Simulation summary

According to r²SCAN+rVV10 shifted to the HSE06 gap, C₇H₇N₃O₃ (space group Pmn2₁) has a refractive index for 589 nm light polarised parallel to the a-axis of 1.82, a n_b(589 nm) of 1.61 and a refractive index n_c at 589 nm of 1.89. At the r²SCAN+U shifted to the HSE06 gap level, NaNiGaF₆ (space group P4₂nm) shows a RI at 589 nm (polarization ⊥ c) of 1.46 and a refractive index n_c at 589 nm of 1.48. According to r²SCAN+U shifted to the HSE06 gap, Li₃NiIn₂O₆ (space group C2/m) has a n(589 nm) at 42° from c of 2.19, a n_b(589 nm) of 2.25 and an index of refraction at 589 nm along a principal axis tilted 24° from a of 2.33. At the r²SCAN shifted to the HSE06 gap level, Ba₃P₁₄ (space group P2₁/c) shows a n_b(589 nm) of 3.01, a n(589 nm) at 14° from c of 3.02 and an index of refraction at 589 nm along a principal axis tilted 46° from a of 3.13. According to r²SCAN shifted to the HSE06 gap, Li₄RhTiO₆ (space group C2) has a n_b(589 nm) of 3.01, a refractive index for 589 nm light polarised parallel to the a-axis of 1.72 and an index of refraction at 589 nm for light polarized perpendicular to the ab-plane of 2.37. According to r²SCAN shifted to the HSE06 gap, La₃BeCrS₇ (space group P6₃) has a RI at 589 nm (polarization ⊥ c) of 2.80 and a refractive index n_c at 589 nm of 2.89. According to r²SCAN+rVV10 shifted to the HSE06 gap, Bi₃AsS₆ (space group Cmc2₁) has a refractive index for 589 nm light polarised parallel to the a-axis of 4.05, a n_b(589 nm) of 4.48 and a refractive index n_c at 589 nm of 4.81. According to r²SCAN shifted to the HSE06 gap + SOC, Ti₂Ni₂InBi (space group I4̄2d) has a RI at 589 nm (polarization ⊥ c) of 4.52 and a refractive index n_c at 589 nm of 4.36. At the r²SCAN shifted to the HSE06 gap level, Ra₂CaC₆O₆N₆ (space group R3̄) shows a RI at 589 nm (polarization ⊥ c) of 1.96 and a refractive index n_c at 589 nm of 1.63. At the r²SCAN shifted to the HSE06 gap level, K₃LiRhO₄ (space group C2/c) shows a n_b(589 nm) of 1.96, a n(589 nm) at 10° from c of 2.00 and a n (λ = 589 nm, E nearly ⊥ bc) of 2.29. At the r²SCAN+U shifted to the HSE06 gap level, MnAs₂O₄ (space group P4₂/mbc) shows a RI at 589 nm (polarization ⊥ c) of 1.94 and a refractive index n_c at 589 nm of 2.04. At the r²SCAN shifted to the HSE06 gap level, Rb₂GeSi₃O₉ (space group P6₃/m) shows a RI at 589 nm (polarization ⊥ c) of 1.64 and a refractive index n_c at 589 nm of 1.65. According to r²SCAN shifted to the HSE06 gap, CrCmPoO₆ (space group P3̄1c) has a RI at 589 nm (polarization ⊥ c) of 4.38 and a refractive index n_c at 589 nm of 2.51. At the r²SCAN+rVV10 shifted to the HSE06 gap level, K₂BaSbF (space group P4/mmm) shows a RI at 589 nm (polarization ⊥ c) of 2.84 and a refractive index n_c at 589 nm of 2.69. At the r²SCAN+rVV10 shifted to the HSE06 gap level, C₂H₈N₄O₆Zn (space group P1̄) shows an index of refraction at 24° to the b-axis for a wavelength of 589 nm of 1.46, an index of refraction at 67° to the b-axis for a wavelength of 589 nm of 1.68 and an index of refraction at 589 nm along a principal axis tilted 33° from a of 1.70. According to r²SCAN+rVV10 shifted to the HSE06 gap, CsPuSeS (space group R3m) has a RI at 589 nm (polarization ⊥ c) of 2.56 and a refractive index n_c at 589 nm of 2.21. According to r²SCAN+U shifted to the HSE06 gap, Na₂CoTeO₆ (space group Cc) has a n(589 nm) at 4° from c of 2.00, an index of refraction at 5° to the b-axis for a wavelength of 589 nm of 2.23 and a n (λ = 589 nm, E nearly ⊥ bc) of 2.26. At the r²SCAN shifted to the HSE06 gap level, KLiMgO2 (space group C2/m) shows a n_b(589 nm) of 1.64, a n(589 nm) at 25° from c of 1.66 and an index of refraction at 589 nm along a principal axis tilted 55° from a of 1.68. At the r²SCAN+U shifted to the HSE06 gap level, Li₃Fe₂HP₄O₁₄ (space group P1̄) shows an index of refraction at 30° to the b-axis for a wavelength of 589 nm of 1.61, a n(589 nm) at 24° from c of 1.62 and an index of refraction at 60° to the b-axis for a wavelength of 589 nm of 1.66. According to r²SCAN+rVV10 shifted to the HSE06 gap, actinium(III) chloride (space group P6₃/m) has a RI at 589 nm (polarization ⊥ c) of 1.85 and a refractive index n_c at 589 nm of 1.88. At the r²SCAN shifted to the HSE06 gap level, Ca₃Ce₂ThN₆ (space group C2/m) shows a n(589 nm) at 35° from c of 2.74, a n_b(589 nm) of 3.08 and an index of refraction at 589 nm along a principal axis tilted 47° from a of 3.11. At the r²SCAN shifted to the HSE06 gap level, ZnHfN₂ (space group I4₁/amd) shows a RI at 589 nm (polarization ⊥ c) of 2.95 and a refractive index n_c at 589 nm of 2.90. According to r²SCAN+U shifted to the HSE06 gap, Sr₃NbV₂O₉ (space group P2) has a n_b(589 nm) of 1.11, an index of refraction at 589 nm along a principal axis tilted 45° from a of 1.22 and a n(589 nm) at 45° from c of 1.90. At the r²SCAN+rVV10 shifted to the HSE06 gap level, rhombohedral C60 polymer (carbon) shows a RI at 589 nm (polarization ⊥ c) of 2.75 and a refractive index n_c at 589 nm of 2.46. Measurements on C (graphite, P63/mmc) find a refractive index of 2.515 (at 413 nm, in the basal plane) and a refractive index of 1.81 (at 546 nm, along c). At the r²SCAN+U shifted to the HSE06 gap level, RbVF₄ (space group C2/c) shows a n_b(589 nm) of 1.52, a refractive index n_c at 589 nm of 1.53 and a n(589 nm) for E ⊥ bc of 1.55. At the r²SCAN shifted to the HSE06 gap + SOC level, PbGeI₄ (space group C2/m) shows a n(589 nm) for E ⊥ bc of 2.85, a n_b(589 nm) of 3.08 and a refractive index n_c at 589 nm of 3.12. According to r²SCAN+rVV10 shifted to the HSE06 gap, GePO₃F (space group P2₁/c) has a n(589 nm) at 20° from c of 1.69, a n_b(589 nm) of 1.71 and an index of refraction at 589 nm along a principal axis tilted 31° from a of 1.74. At the r²SCAN shifted to the HSE06 gap level, La3FeInS7 (space group P63) shows a RI at 589 nm (polarization ⊥ c) of 2.45 and a refractive index n_c at 589 nm of 2.47. At the r²SCAN+rVV10 shifted to the HSE06 gap level, SrAg₂SnSeS₃ (space group P1) shows an index of refraction at 589 nm along a principal axis tilted 49° from a of 2.60, an index of refraction at 39° to the b-axis for a wavelength of 589 nm of 2.90 and a n(589 nm) at 43° from c of 2.96. According to r²SCAN shifted to the HSE06 gap, Rb2NpW3O12 (space group R-3m) has a RI at 589 nm (polarization ⊥ c) of 2.22 and a refractive index n_c at 589 nm of 2.46. At the r²SCAN+rVV10 shifted to the HSE06 gap level, CsCoScTe₃ (space group Cmcm) shows a refractive index for 589 nm light polarised parallel to the a-axis of 2.98, a n_b(589 nm) of 2.70 and a refractive index n_c at 589 nm of 4.13. At the r²SCAN shifted to the HSE06 gap level, Li4CuTaO6 (space group C2) shows an index of refraction at 589 nm for light polarized perpendicular to the ab-plane of 2.17, a n_b(589 nm) of 2.35 and a refractive index for 589 nm light polarised parallel to the a-axis of 2.36.